Crystal	Space group	Case	Method	Result
Ag2AuIn2Pd2(110) slab	C2/m	film 11.3 angstroms in thickness	HSE06	density of electronic states g(E) within roughly 0.2 eV on either side of the Fermi level 0.290 states/eV per atom
C3FeLa3(001) slab	Cmcm	film 5.4 angstroms in thickness	r²SCAN	density of electronic states g(E) within roughly 0.2 eV on either side of the Fermi level 0.415 states/eV per atom; spin polarization near the Fermi level 35.34 %; max. atomic spin moment ms 1.684 μB
CuPd4(110) slab	I4/mmm	film 7.7 angstroms in thickness	HSE06	density of electronic states g(E) within roughly 0.2 eV on either side of the Fermi level 0.680 states/eV per atom
Pt3Ru2	R-3m	-	GGA-PBEsol	density of electronic states g(E) within roughly 0.2 eV on either side of the Fermi level 1.039 states/eV per atom; shear modulus (VRH average) 122.1 GPa; E_VRH 323.3 GPa; elastic stiffness c11 548.3 GPa; elastic stiffness c12 217.6 GPa; elastic stiffness c13 181.8 GPa